DFT results

Task: estimate the PBE result for the (11$\bar{2}$0) surface of SrTiNi$_{2}$Sb$_{2}$ [R3m] (6.5 Å film).
Answer: mean distance to the nearest neighbour 2.528 Å, distance between the film's outermost nuclei 4.862 Å and shortest distance between two atoms 2.252 Å